Computed values

* GeIr4Te7 (R3, No. 146): DFT (r2SCAN) crystal density 10.87 g/cm³, decomposition energy (negative if stable) 66 meV per atom, cohesive energy 4.33 eV/atom, electronic density of states at the Fermi level N(E_F) 0.56 per eV per atom
* HfP2O7 (P21/c, No. 14): r²SCAN+rVV10 E_f -2.89 eV/atom
* Si4O5(BO3)2 (P1): r²SCAN+rVV10 atomic volume 12.5 Å^3/atom
* beta-K2SO4-type Tl2SeO4: DFT (r2SCAN) net magnetization 0.00 Bohr magnetons per atom
* Th6N5F (C2/m): DFT-PBEsol E_f -1.79 eV/atom
* L21 SnPd2Y: DFT (r2SCAN) crystal density 9.06 g/cm³, decomposition energy (negative if stable) 27 meV per atom, cohesive energy 4.77 eV/atom, electronic density of states at the Fermi level N(E_F) 0.46 per eV per atom
* Pb2K2O3 (I213, No. 199): DFT (r2SCAN) crystal density 5.95 g/cm³, decomposition energy (negative if stable) -54 meV per atom, cohesive energy 3.67 eV/atom; vs experiment: density 5.98 g/cm³ (cubic)
* CeTi7N8 (Fm-3m): DFT (r2SCAN) net magnetization 0.00 Bohr magnetons per atom
* ScCsTeSe (P63mc, No. 186): hybrid DFT (HSE06) computed electronic band gap 1.62 eV
* YbCoSi (Pnma): DFT (r2SCAN) E_f -0.54 eV/atom
* BeSi30N40 (Pm, No. 6): DFT (r2SCAN) electronic part of the relative permittivity at the r²SCAN level 4.17
* Al5Cu2Mn9 (P4mm, No. 99): DFT (r2SCAN) shear modulus 71 GPa, Young modulus 172 GPa